Within r2SCANh, Sr$_7$Mg$_{16}$NiP$_{16}$ (space group Cm, No. 8) is found to have a computed band gap of 1.19 eV.
Cd$_2$SnGeAs$_4$ (space group I$\bar{4}$, No. 82) was studied in HSE06 with spin-orbit coupling, where its excess of the least direct gap over the band gap by HSE06 with spin-orbit coupling equals 0.00 eV and its narrowing of HSE06's band gap by spin-orbit coupling equals 0.08 eV.
Tm$_4$RuCd$_3$ (space group P4/mmm, No. 123) was studied in DFT (r2SCAN), where its formation energy equals -0.43 eV per atom.
The (100) surface plane of calcium ferrite-type SrSc$_2$O$_4$ was studied in DFT (PBEsol), where its surface energy equals 1.12 J/m².